Simulation summary

Q: What does r2SCAN-L give for NaGa2Hf2N5 (space group P63mc) (element: Ga)?
A: The site-averaged ⁷¹Ga isotropic chemical shielding is 1432 ppm and the site-to-site spread in ⁷¹Ga NMR shielding is 79 ppm.